Computed values

r2SCAN+rVV10 gives orthorhombic GaTiAsO6 (space group No. 30) a density ρ of 5.57 g cm⁻³, an energy above the lowest-energy combination of other phases of 23 meV/atom and a cohesion energy of 5.36 eV per atom.
r²SCAN gives tetragonal LaCo2B2 (space group No. 139) an enthalpy of formation of -0.44 eV per atom.
r²SCAN predicts that rhombohedral Rb6Sr6Lu6Ag2SnTe7O42 (space group No. 148) has a magnetic moment of 0.00 μB per atom.
r²SCAN predicts that orthorhombic Hf2Mn2Fe2Si5 (space group No. 72) has an enthalpy of formation of -0.49 eV per atom.